Simulation summary

crystal	space group	system	functional	remark	result
polar orthorhombic HfO2	No. 29	In incorporated on the Hf sublattice, charge -2, spin 1/2, about C1 symmetry, nucleus: O with 3 Hf at 2.08 to 2.17 Å, 2.53 Å from the atom with the most spin	PBEsol on HSE06 geometries	this charge is never the stable one; the electron may be partly the host's own	isotropic ¹⁷O hyperfine coupling a -45.4 MHz; axial ¹⁷O hyperfine coupling b (A∥ = a + 2b) -4.27 MHz; net spin on the atom (in its Voronoi cell) 0.052 electrons
alpha-Al2O3	R-3c	N on O's site next to Zn on Al's site, charge 0, spin 1, about C1 symmetry, nucleus: O with 4 Al at 1.85 to 2.01 Å, 2.63 Å from the atom with the most spin	DD-PBE0 on HSE06 geometries	-	isotropic ¹⁷O hyperfine coupling a -4.96 MHz; axial ¹⁷O hyperfine coupling b (A∥ = a + 2b) -3.79 MHz; quadrupole coupling eQVzz/h of ¹⁷O 2.08 MHz; net spin on the atom (in its Voronoi cell) 0.038 electrons